B3LYP predicts that RbCl$_2$F (P4/mmm) (-0.5% uniaxial strain along [100]) has a computed electronic band gap of 4.2 eV.

HSE12+SOC predicts that CaLiBi (I4/mmm) has a computed electronic band gap of 0.0 eV.

HSE predicts that IrPdCuAl (F-43m) (+1% uniaxial strain along [110]) has a computed electronic band gap of 0.0 eV.

DD-RSH-CAM gives Ge$_3$O$_4$ (P2$_1$/c) (+1.5% uniaxial strain along [001]) a computed electronic band gap of 3.7 eV.

sX-LDA predicts that Ba$_2$InO$_3$Cl (P4/nmm) has a computed electronic band gap of 3.1 eV.

LDA predicts that LiCaCoH$_6$ (F-43m) has a computed electronic band gap of 1.8 eV.

DD-PBE0+SOC gives CaMg$_2$Ga$_2$N$_4$ (Cm) a computed electronic band gap of 3.0 eV.

HSE predicts that ZrHf$_2$CuN (P4/mmm) has a computed electronic band gap of 0.0 eV.

rev-vdW-DF2 predicts that Ca$_2$CdIn (P4/mmm) has a computed electronic band gap of 0.0 eV.

WC predicts that YCuTl$_5$ (P4/mmm) (on the lattice of YCuIn5) has a computed electronic band gap of 0.0 eV.

GGA-PBEsol gives YLuH4S4Cl2 (Pm) a computed electronic band gap of 2.0 eV.

r²SCAN-L gives In2Ga3P4As (R3m) a computed electronic band gap of 0.5 eV.